First-principles data

1. HfY<sub>3</sub>La<sub>3</sub>SrO<sub>12</sub> (P1, no. 1): r2SCAN G 68 GPa, modulus of elasticity in tension 176 GPa
2. Cr<sub>2</sub>O<sub>3</sub> (P321, no. 150): r2SCAN+U G 121 GPa, modulus of elasticity in tension 308 GPa [lab value: Cr2O3 (R-3c): Young's modulus 276 GPa (probably elevated); Cr2O3 (eskolaite, R-3c): shear modulus 123.2 GPa (single crystal, 298 K, isotropic average)]
3. BaSn2S2 (P-3m1): r2SCAN+rVV10 G 15 GPa, modulus of elasticity in tension 40 GPa
4. Be<sub>3</sub>Ni<sub>8</sub>Mn<sub>2</sub>Th<sub>4</sub>Si<sub>3</sub>As<sub>4</sub>N<sub>4</sub> (I4/mmm, no. 139): r2SCAN G 52 GPa, modulus of elasticity in tension 135 GPa
5. L12 Ni3Pd (Pm-3m): PBEsol G 97 GPa, modulus of elasticity in tension 254 GPa
6. BeCo<sub>6</sub>Si<sub>12</sub> (Cm, no. 8): r2SCAN G 81 GPa, modulus of elasticity in tension 212 GPa
7. Be<sub>4</sub>As<sub>2</sub>S (P4<sub>2</sub>/nmc, no. 137): r2SCAN+rVV10 G 67 GPa, modulus of elasticity in tension 161 GPa
8. MnCoZn<sub>2</sub>O<sub>4</sub> (Pc, no. 7): r2SCAN+U G 35 GPa, modulus of elasticity in tension 96 GPa
9. VNb<sub>2</sub>N<sub>3</sub> (P-3m1, no. 164): PBEsol G 210 GPa, modulus of elasticity in tension 522 GPa
10. Al<sub>2</sub>Ga<sub>2</sub>Co<sub>3</sub> (R-3m, no. 166): r2SCAN G 79 GPa, modulus of elasticity in tension 199 GPa
11. Ir<sub>2</sub>Co<sub>5</sub>WB<sub>2</sub> (C2/m, no. 12): r2SCAN G 124 GPa, modulus of elasticity in tension 323 GPa
12. GeSi<sub>3</sub> (R-3, no. 148): r2SCAN G 70 GPa, modulus of elasticity in tension 164 GPa
13. OsTaAs (F-43m, no. 216): r2SCAN G 77 GPa, modulus of elasticity in tension 206 GPa
14. Zr<sub>2</sub>PbBaO<sub>6</sub> (Imm2, no. 44): r2SCAN G 74 GPa, modulus of elasticity in tension 188 GPa
15. Fe<sub>2</sub>MnV<sub>3</sub> (P-3m1, no. 164): r2SCAN G 95 GPa, modulus of elasticity in tension 223 GPa
16. AlFeYSi<sub>2</sub> (P3m1, no. 156): r2SCAN G 44 GPa, modulus of elasticity in tension 113 GPa
17. Al<sub>2</sub>RhFe (P4/mmm, no. 123): r2SCAN G 85 GPa, modulus of elasticity in tension 218 GPa
18. HfFe4Si2 (Pnnm): r2SCAN G 83 GPa, modulus of elasticity in tension 213 GPa
19. Ni<sub>6</sub>Mg<sub>2</sub>Si<sub>5</sub> (Pm-3, no. 200): r2SCAN G 80 GPa, modulus of elasticity in tension 207 GPa
20. CrTeAt (I4<sub>1</sub>md, no. 109): r2SCAN+rVV10 G 18 GPa, modulus of elasticity in tension 45 GPa
21. LiMn3N (Pm-3m): r2SCAN G 63 GPa, modulus of elasticity in tension 155 GPa
22. BiRu2O6 (P-31m): r2SCAN G 63 GPa, modulus of elasticity in tension 166 GPa
23. Y11Sb5O28 (Pm): r2SCAN G 86 GPa, modulus of elasticity in tension 217 GPa
24. MgTi4V7O16 (R-3m): r2SCAN+U G 71 GPa, modulus of elasticity in tension 187 GPa
25. VO<sub>2</sub> (Pmn2<sub>1</sub>, no. 31): r2SCAN+U G 95 GPa, modulus of elasticity in tension 251 GPa
26. beta-AlGaO<sub>3</sub>: r2SCAN G 96 GPa, modulus of elasticity in tension 246 GPa
27. PbPtPr (F-43m, no. 216): PBEsol G 8 GPa, modulus of elasticity in tension 22 GPa
28. Ti<sub>4</sub>O<sub>5</sub> (I4/m, no. 87): r2SCAN+U G 100 GPa, modulus of elasticity in tension 253 GPa
29. Al<sub>4</sub>Ga<sub>7</sub>As<sub>11</sub> (P3m1, no. 156): r2SCAN G 46 GPa, modulus of elasticity in tension 115 GPa
30. GaO (P4<sub>2</sub>/m, no. 84): r2SCAN+rVV10 G 29 GPa, modulus of elasticity in tension 79 GPa
31. Ti<sub>8</sub>Ni<sub>2</sub>SrKN<sub>12</sub> (C2/m, no. 12): r2SCAN G 83 GPa, modulus of elasticity in tension 218 GPa
32. GaPtCo<sub>4</sub>Fe<sub>4</sub> (P4/mmm, no. 123): r2SCAN G 88 GPa, modulus of elasticity in tension 229 GPa